Computed values

Rb2Cd2F4BrCl in I4mm, No. 107 | r2SCAN+D4 | lowest zone-center optical phonon frequency (negative if imaginary) 58.62 cm⁻¹ | average ε_∞ 2.455 | zero-frequency electronic refractive index (directional average) 1.567 | birefringence (n_e − n_o) 0.054
In3GaS3Se3 in R3, No. 146, (0001) in-plane biaxial strain of -3% | SCAN | theoretical energy gap 0.00 eV